Computed values

| formula | symmetry | system | method | remark | result |
|---|---|---|---|---|---|
| Si$_{3}$Ge in the P-4m2 structure with 12.5% Tl occupancy of the Ge sublattice (1.5×10²¹ cm⁻³) | - | neutral dopants arranged periodically in an ordered alloy, fixed undoped r2SCAN cell, without spin-orbit interaction | LAK on r2SCAN geometries | not checked against measurements | free-hole count per dopant 1 |
| amorphous 5:1:6 indium-gallium-zinc oxide | - | O atom (bonded to 2 In and 2 Zn; 3.67 Å from the defect) at interstitial H (charge -1; as H on metal; nearest metals Zn at 1.7 Å, Zn at 1.9 Å, In at 2.3 Å, Zn at 2.5 Å and Zn at 3.1 Å) | r²SCAN | such values missed their lab check; a learned potential made the glass; usually not the lowest form at this charge; includes a lasting rearrangement of the glass | ¹⁷O quadrupolar coupling constant C_Q 3.33 MHz; electric field gradient asymmetry parameter 0.68 |
| anatase TiO$_{2}$ | - | substitutional Co impurity at the Ti site, charge +1, spin 1, about Cs symmetry, nucleus: Co with 6 O at 1.77 to 1.94 Å, part of the defect and with the most spin | HSE | not checked against measurements; a lower, rearranged state exists | ⁵⁹Co NQCC -135 MHz; asymmetry parameter η 0.30 |
| H at an interstitial site in amorphous Sn-Zn oxide (Sn:Zn = 1:1 at. ratio) | - | simulation cell of 155 atoms, sample ID 5, Fermi level at the conduction band bottom, energies vs. ½H$_{2}$ | r²SCAN | a learned potential made the glass; the activation energy is too high, to judge by measurements on In-Ga-Zn oxides | formation energy of the most stable site plus percolation barrier for migration, charge +1 -0.15 eV |
| SiHMe3 adsorbed on α-cristobalite SiO2(101) with 4.9 F per nm² | - | undissociated, 0.61 molecules/nm² | r2SCAN+rVV10 | - | shortest adsorbate-surface H(ads)···Si(surf) contact (non-bonded) 3.12 angstrom |
| orthorhombic HfSi$_{2}$ | No. 63 | cleavage fracture on (110) planes, C49 structure with c < a < b, both fracture faces Si-terminated, cut through a 0.70 Å interlayer gap | r²SCAN | r2SCAN probably overstates the clean faces' magnetism | largest magnetic moment on any atom after rigid separation by 2.6 Å 0.19 μ_B; largest magnetic moment on any atom after rigid separation by 3.6 Å 0.24 μ_B; maximum local magnetic moment at large rigid separation 0.27 μ_B |
| Si vacancy with added 2 H near the interface of pseudomorphic Si0.5Ge0.5 on Si(001) | - | distance from interface 1 into the Si: 3.4 Å | TASK | one site in one model; one charge is only metastable; the same calculation in HSE06 missed its lab check | (-1/-2) charge transition level above the VBM of Si$_{0.5}$Ge$_{0.5}$ 0.78 eV |
| unsupported (110) nanosheet comprising 8 cationic layers of c-ZrO$_{2}$ (Fm-3m) | - | H$_{2}$O coverage of 3 per 36 Å² on each side | r2SCAN+rVV10 | not checked against measurements; the film left that phase as it relaxed, and what it became depends on the search; some molecules are loosely bound and turn easily; sensitive to the arrangement of H | Δd_1,2/d$_{bulk}$ (cation layers counted from the higher-vacuum-level face) -7.7 %; Δd_2,3/d$_{bulk}$ (cation layers counted from the higher-vacuum-level face) 13.2 %; Δd_3,4/d$_{bulk}$ (cation layers counted from the higher-vacuum-level face) -8.0 %; Δd_4,5/d$_{bulk}$ (cation layers counted from the higher-vacuum-level face) 13.2 %; Δd_5,6/d$_{bulk}$ (cation layers counted from the higher-vacuum-level face) -7.8 %; Δd_6,7/d$_{bulk}$ (cation layers counted from the higher-vacuum-level face) 12.5 % |
| substitutional fluorine impurity (F_O) in an amorphous oxide of Ga and Zn in the atomic ratio 1:2 | - | Fermi level at E$_{c}$, μ referenced to ½E[F$_{2}$] and ½E[O$_{2}$] | HISS | a learned potential made the glass; not checked against measurements; some of its traps are shallow in r2SCAN, and may ionise in a larger cell | σ of the defect formation energy E^f over all sampled sites for q = -1 0.54 eV |
| polar orthorhombic (Pca21) HfO2 with C on 1.56% of the anion sites and compensating vacancies on 1.56% of the O sites | - | stress-free, Hf32CO62 cell | HSE | not checked against measurements | Hill average of the bulk modulus, K$_{H}$ 221 GPa; arithmetic mean of the Voigt and Reuss shear moduli 111 GPa |
| amorphous 10:1:1 indium-gallium-zinc oxide | - | O atom (bonded to 2 In, 1 Ga and 1 Zn; 3.13 Å from the defect) at an O vacancy holding two H (charge +2; as one H on metal and a hydroxyl; the missing O was bonded to 2 Ga and 1 Zn; nearest metals Ga at 1.8 Å, Zn at 1.9 Å, Ga at 2.8 Å, Ga at 3.2 Å and In at 3.5 Å) | LAK on r2SCAN geometries | such values missed their lab check; a learned potential made the glass | ¹⁷O quadrupolar coupling constant C_Q 3.42 MHz |
| substitutional fluorine impurity (F_O) in an amorphous oxide of Ga and Zn in the atomic ratio 2:1 | - | average over 6 substitutional sites, each replaced O with 3 neighbouring Ga atoms | HSE | a learned potential made the glass; not checked against measurements | incorporation energy of ½F$_{2}$ into the O vacancy (initial charge 0, final charge +1, Fermi energy at the CBM, negative if exothermic) -3.90 eV; incorporation energy of ½F$_{2}$ into the O vacancy (initial charge +2, final charge +1, Fermi energy at the CBM, negative if exothermic) -4.88 eV |